Computed values

| Compound | Case | Method | Remark | Surface coverage θ from the molecules' van der Waals radii | D_max of the openings in the layer [angstrom] | Average layer height above the surface, taken at the molecules' uppermost atoms [angstrom] |
|---|---|---|---|---|---|---|
| bare (100) face of TiN | inhibitor layer of bis(dimethylamino)dimethylsilane (bound by SiMe2(NMe2)2 → SiC4H12N* + C2H6N*), 1.78 nm² supercell, coverage of 0.6 molecules/nm² | r²SCAN+rVV10 | - | 0.36 | 9.0 | 4.0 |
| methylated amorphous SiO2 (a model of SiOCH), with 2.8 Si-CH3 and 1.4 OH per nm² | full inhibitor layer of (dimethylamino)dimethyl(3,3,3-trifluoropropyl)silane (bound by SiMe2(C2H4CF3)(NMe2) + H* → SiC5H10F3* + C2H7N), 1.45 nm² cell, 0.7 molecules per nm² | r²SCAN+rVV10 | another form might fill its gaps; one patch of a glass that a learned potential made; the slab may have a lower form | 0.30 | 8.3 | 3.5 |
| OH-terminated wz-CoO(0001), 5.7 bridge-bonded OH per nm², a model for cobalt's native oxide | full inhibitor layer of pyridine (bound by pyridine → pyridine*), 1.40 nm² supercell, coverage of 2.8 molecules/nm² | r²SCAN+rVV10 | this layer may not form | 0.60 | 2.3 | 4.4 |
| clean Ru(0001) | inhibitor layer of butanal (bound by butanal → C4H7O* + ½ H2), 1.57 nm² supercell, coverage of 0.6 molecules/nm² | r²SCAN+rVV10 | - | 0.18 | 9.6 | 4.6 |
| native oxide of molybdenum, modeled as amorphous MoO3 with 4.1 OH per nm² | inhibitor layer of ethanol (bound by EtOH + OH* → C2H5O* + H2O), 1.46 nm² supercell, coverage of 0.7 molecules/nm² | r²SCAN+rVV10 | one patch of a glass that a learned potential made | 0.12 | 10.1 | 2.6 |
| clean Mo(110) | inhibitor layer of isopropanol (bound by iPrOH → C3H7O* + ½ H2), 1.54 nm² supercell, coverage of 0.7 molecules/nm² | r²SCAN+rVV10 | - | 0.16 | 9.4 | 4.5 |
| clean TiSi2(001) with the C54 structure | inhibitor layer of bis(dimethylamino)dimethylsilane (bound by SiMe2(NMe2)2 → SiC4H12N* + C2H6N*), 1.57 nm² supercell, coverage of 0.6 molecules/nm² | r²SCAN+rVV10 | the slab has a lower form | 0.41 | 7.0 | 4.3 |
| amorphous Al2O3 with 7.2 OH per 100 Å² of surface | inhibitor layer of pentanenitrile (bound by BuCN + H* → C5H10N*), 1.11 nm² supercell, coverage of 0.9 molecules/nm² | r²SCAN+rVV10 | one patch of a glass that a learned potential made; sensitive to the site; the slab has a lower form; this layer may not form | 0.31 | 7.3 | 2.7 |
| amorphous Si3N4 surface with 4.3 NH2 nm⁻² and 4.3 NH nm⁻² | inhibitor layer of pivalic acid (bound by tBuCOOH + NH2* → C5H9O2* + NH3), 1.16 nm² supercell, coverage of 0.9 molecules/nm² | r²SCAN+rVV10 | one patch of a glass that a learned potential made; the slab has a lower form | 0.26 | 8.4 | 3.8 |
| hydroxylated m-ZrO2(-111), bridging OH coverage 4.5 nm⁻² | inhibitor layer of aniline (bound by aniline + OH* → C6H6N* + H2O), 1.33 nm² supercell, coverage of 0.8 molecules/nm² | r²SCAN+rVV10 | - | 0.26 | 7.8 | 3.3 |
| H-covered Si0.5Ge0.5(100)-(2×1) in which both atoms of every dimer carry one H each | inhibitor layer of aniline (bound by aniline → C6H6N* + H*, opening a bond of the surface), 1.22 nm² supercell, coverage of 0.8 molecules/nm² | r²SCAN+rVV10 | this layer may not form | 0.29 | 8.2 | 4.9 |